DFT results

Compound & Space group & System & Functional & Result \\
\hline
trigonal InBP$_{2}$ & P3m1 & neutral point defect $\mathrm{In_{B}}$, 36-atom simulation cell & DFT (r2SCAN) & DOS near E$_{F}$ (about ±0.4 eV) 0.073 states/eV per atom \\
In$_{4}$Ga$_{2}$TeSe$_{5}$ & - & 2D sheet & DFT (PBE) & CBM depth below vacuum 4.3 eV \\